First-principles data

Int-2 in the breaking of the silicon–nitrogen bond of Si(NH$_{2}$)$_{3}$–NH$_{2}$ (cluster model for silicon nitride) by aqueous F⁻, 6 further explicit waters, etchant at 1 mol/L, associative path; at this point: adduct by ωB97M-V/SMD//B3LYP-D4 → Si-N Wiberg bond order (bond to the leaving group) 0.42, intrinsic atomic orbital charge on the central Si 1.77 e, intrinsic atomic orbital charge on the leaving N -0.78 e, Si-F Wiberg bond order (new bond) 0.47
third intermediate in the aqueous cleavage of the Si-N bond of SiF2-NH in the ring SiF2NH(SiH2NH)3 (a cluster model of silicon nitride) by HF, 3 further explicit waters, etchant at 1 mol/L, associative path; at this point: adduct by ωB97M-V/SMD//B3LYP-D4 → Si-N Wiberg bond order (bond to the leaving group) 0.42, intrinsic atomic orbital charge on the central Si 1.89 e, intrinsic atomic orbital charge on the leaving N -0.94 e, Si-O Wiberg bond order (new bond) 0.41
first transition state in aqueous cleavage of the Si-N bond of SiF$_{3}$-N(SiH$_{3}$)$_{2}$ (cluster model of silicon nitride) by F⁻, 1 further explicit water, etchant at 1 mol/L, associative path; at this point: Si-F forms by ωB97M-V/SMD//B3LYP-D4 → Si-N Wiberg bond order (bond to the leaving group) 0.79, intrinsic atomic orbital charge on the central Si 2.05 e, intrinsic atomic orbital charge on the leaving N -1.36 e, Si-F Wiberg bond order (forming bond) 0.08
first intermediate in the aqueous cleavage of the Si-N bond of Si(NH2)(OH)2-NH2 (a cluster model of silicon nitride) by HF with HCl, 3 further explicit waters, etchant at 1 mol/L, its parts already together, associative path; at this point: adduct by ωB97M-V/SMD//B3LYP-D4 → Si-N Wiberg bond order (bond to the leaving group) 0.43, intrinsic atomic orbital charge on the central Si 1.87 e, intrinsic atomic orbital charge on the leaving N -0.77 e, Si-F Wiberg bond order (new bond) 0.51
the third transition state in the aqueous cleavage of the Si-N bond of SiF3-N(SiH3)2 (a cluster model of silicon nitride) by OH⁻, 4 further explicit waters, etchant at 1 mol/L, associative path; at this point: Si-N breaks and 2 H transfers by ωB97M-V/SMD//B3LYP-D4 → Si-N Wiberg bond order (bond to the leaving group) 0.47, intrinsic atomic orbital charge on the central Si 1.98 e, intrinsic atomic orbital charge on the leaving N -1.20 e
TS2 (aqueous Si–N cleavage by H$_{2}$F$_{3}$⁻, Si(CH$_{3}$)(NH$_{2}$)$_{2}$-NHSiH$_{3}$ cluster model of SiCN), 3 further explicit waters, etchant at 1 mol/L, associative path; at this point: 2 H transfers by ωB97M-V/SMD//B3LYP-D4 → Si-N Wiberg bond order (bond to the leaving group) 0.79, intrinsic atomic orbital charge on the central Si 1.72 e, intrinsic atomic orbital charge on the leaving N -1.18 e
the second intermediate in the aqueous cleavage of the Si-N bond of SiF3-N(SiH3)2 (a cluster model of silicon nitride) by HF, 4 further explicit waters, etchant at 1 mol/L, associative path; at this point: adduct by ωB97M-V/SMD//B3LYP-D4 → Si-N Wiberg bond order (bond to the leaving group) 0.46, intrinsic atomic orbital charge on the central Si 2.05 e, intrinsic atomic orbital charge on the leaving N -1.12 e
first transition state in the aqueous cleavage of the Si-N bond of Si(OH)3-NHSi(OH)3 (a cluster model of silicon nitride) by HO2⁻ (keeping its O-O bond), 3 further explicit waters, etchant at 1 mol/L, associative path; at this point: Si-O forms by ωB97M-V/SMD//B3LYP-D4 → Si-N Wiberg bond order (bond to the leaving group) 0.76, intrinsic atomic orbital charge on the central Si 1.87 e, intrinsic atomic orbital charge on the leaving N -1.22 e, Si-O Wiberg bond order (forming bond) 0.13
fourth transition state in the aqueous cleavage of the Si-N bond of SiF$_{3}$-N(CH$_{3}$)$_{2}$ (a cluster model of SiCN) by HF$_{2}$⁻, 3 further explicit waters, etchant at 1 mol/L, associative path; at this point: Si-N breaks by ωB97M-V/SMD//B3LYP-D4 → Si-N Wiberg bond order (bond to the leaving group) 0.08, intrinsic atomic orbital charge on the central Si 2.06 e, intrinsic atomic orbital charge on the leaving N -0.52 e
the first intermediate in the aqueous cleavage of the Si-N bond of Si(NH2)(OH)2-N(SiH3)2 (a cluster model of silicon nitride) by H2PO4⁻, 3 further explicit waters, etchant at 1 mol/L, associative path; at this point: adduct by ωB97M-V/SMD//B3LYP-D4 → Si-N Wiberg bond order (bond to the leaving group) 0.68, intrinsic atomic orbital charge on the central Si 1.79 e, intrinsic atomic orbital charge on the leaving N -1.34 e
first saddle point for H$_{3}$O⁺ acid hydrolysis of the Si-N bond of SiF$_{3}$-NHSiH$_{3}$, a cluster model of silicon nitride, in water, 6 further explicit waters, etchant at 1 mol/L, associative path; at this point: Si-O forms by ωB97M-V/SMD//B3LYP-D4 → Si-N Wiberg bond order (bond to the leaving group) 0.85, intrinsic atomic orbital charge on the central Si 2.01 e, intrinsic atomic orbital charge on the leaving N -1.20 e, Si-O Wiberg bond order (forming bond) 0.21
the second transition state in the aqueous cleavage of the Si-N bond of SiF3-NHSiH3 (a cluster model of silicon nitride) by F⁻, 2 further explicit waters, etchant at 1 mol/L, associative path; at this point: Si-O forms by ωB97M-V/SMD//B3LYP-D4 → Si-N Wiberg bond order (bond to the leaving group) 0.70, intrinsic atomic orbital charge on the central Si 1.96 e, intrinsic atomic orbital charge on the leaving N -1.20 e, Si-O Wiberg bond order (forming bond) 0.17
second intermediate in the aqueous cleavage of the Si-N bond of Si(NHSiH3)(OH)2-NHSiH3 (a cluster model of silicon nitride) by OH⁻ with N(CH3)4⁺, 3 further explicit waters, etchant at 1 mol/L, its parts already together, associative path; at this point: adduct by ωB97M-V/SMD//B3LYP-D4 → Si-N Wiberg bond order (bond to the leaving group) 0.32, intrinsic atomic orbital charge on the central Si 1.80 e, intrinsic atomic orbital charge on the leaving N -0.94 e
second intermediate in the aqueous cleavage of the Si-N bond of Si(SiH3)3-NHSiH3 (a cluster model of silicon-rich nitride) by F⁻, 3 further explicit waters, etchant at 1 mol/L, associative path; at this point: adduct by ωB97M-V/SMD//B3LYP-D4 → Si-N Wiberg bond order (bond to the leaving group) 0.36, intrinsic atomic orbital charge on the central Si 0.51 e, intrinsic atomic orbital charge on the leaving N -0.98 e, Si-F Wiberg bond order (new bond) 0.40
third transition state for F⁻ attack on the Si-N bond of Si(OH)$_{3}$-NHSi(NH$_{2}$)$_{3}$, a cluster model of Si3N4, in aqueous solution, 3 further explicit waters, etchant at 1 mol/L, associative path; at this point: Si-N breaks by ωB97M-V/SMD//B3LYP-D4 → Si-N Wiberg bond order (bond to the leaving group) 0.22, intrinsic atomic orbital charge on the central Si 1.87 e, intrinsic atomic orbital charge on the leaving N -0.98 e
second intermediate in the aqueous cleavage of the Si-N bond of SiF2-NH in the ring SiF2NH(SiH2NH) (a cluster model of silicon nitride) by F⁻, 3 further explicit waters, etchant at 1 mol/L, associative path; at this point: adduct by ωB97M-V/SMD//B3LYP-D4 → Si-N Wiberg bond order (bond to the leaving group) 0.78, intrinsic atomic orbital charge on the central Si 1.96 e, intrinsic atomic orbital charge on the leaving N -1.20 e
the first transition state in the aqueous cleavage of the Si-N bond of Si(NH2)2(OH)-NHSiH3 (a cluster model of silicon nitride) by F⁻, 1 further explicit water, etchant at 1 mol/L, associative path; at this point: Si-F forms by ωB97M-V/SMD//B3LYP-D4 → Si-N Wiberg bond order (bond to the leaving group) 0.73, intrinsic atomic orbital charge on the central Si 1.77 e, intrinsic atomic orbital charge on the leaving N -1.19 e, Si-F Wiberg bond order (forming bond) 0.22
transition state 3 for Si-N bond scission of SiF$_{3}$-NHSi(NH$_{2}$)$_{3}$ (cluster model of Si3N4) by H2O in water, 3 further explicit waters, in pure water, associative path; at this point: H transfer by ωB97M-V/SMD//B3LYP-D4 → Si-N Wiberg bond order (bond to the leaving group) 0.63, intrinsic atomic orbital charge on the central Si 1.98 e, intrinsic atomic orbital charge on the leaving N -1.11 e
SiF$_{3}$-NHSi(NH$_{2}$)$_{3}$ cluster model of silicon nitride at the third transition state of Si–N cleavage by H$_{3}$PO$_{4}$(aq), 3 further explicit waters, etchant at 1 mol/L, associative path; at this point: Si-N breaks by ωB97M-V/SMD//B3LYP-D4 → Si-N Wiberg bond order (bond to the leaving group) 0.10, intrinsic atomic orbital charge on the central Si 2.10 e, intrinsic atomic orbital charge on the leaving N -1.02 e
IM2 along the aqueous-phase pathway for Si–N bond breaking by the OH⁻ anion in the Si(OH)$_{3}$-NH$_{2}$ cluster model of silicon nitride, 2 further explicit waters, etchant at 1 mol/L, associative path; at this point: adduct by ωB97M-V/SMD//B3LYP-D4 → Si-N Wiberg bond order (bond to the leaving group) 0.38, intrinsic atomic orbital charge on the central Si 1.85 e, intrinsic atomic orbital charge on the leaving N -0.77 e
the fourth transition state in the aqueous cleavage of the Si-N bond of Si(NH2)2-NH in the ring Si(NH2)2NH(SiH2NH) (a cluster model of silicon nitride) by water (helped by H3PO4), 3 further explicit waters, etchant at 1 mol/L, associative path; at this point: H transfer by ωB97M-V/SMD//B3LYP-D4 → Si-N Wiberg bond order (bond to the leaving group) 0.81, intrinsic atomic orbital charge on the central Si 1.75 e, intrinsic atomic orbital charge on the leaving N -1.18 e
third transition state in the aqueous cleavage of the Si-N bond of Si(OSiH3)3-NHSiH3 (a cluster model of silicon oxynitride) by F⁻ with NH4⁺, 3 further explicit waters, etchant at 1 mol/L, its parts already together, associative path; at this point: Si-N breaks by ωB97M-V/SMD//B3LYP-D4 → Si-N Wiberg bond order (bond to the leaving group) 0.17, intrinsic atomic orbital charge on the central Si 1.94 e, intrinsic atomic orbital charge on the leaving N -0.98 e
second transition state for breaking the Si-N bond between Si(NH$_{2}$)(OH)$_{2}$ and NH$_{2}$ by H$_{3}$PO$_{4}$ plus H$_{3}$O⁺ in water, in a cluster model of silicon nitride, 3 further explicit waters, etchant at 1 mol/L, its parts already together, associative path; at this point: Si-N breaks and H transfer by ωB97M-V/SMD//B3LYP-D4 → Si-N Wiberg bond order (bond to the leaving group) 0.09, intrinsic atomic orbital charge on the central Si 1.93 e, intrinsic atomic orbital charge on the leaving N -0.85 e
TS1 of aqueous Si-N scission by OH⁻ (silicon nitride modeled as the cluster SiF$_{3}$-NHSiF$_{3}$), 3 further explicit waters, etchant at 1 mol/L, associative path; at this point: Si-O forms and 2 H transfers by ωB97M-V/SMD//B3LYP-D4 → Si-N Wiberg bond order (bond to the leaving group) 0.83, intrinsic atomic orbital charge on the central Si 1.97 e, intrinsic atomic orbital charge on the leaving N -1.35 e, Si-O Wiberg bond order (forming bond) 0.40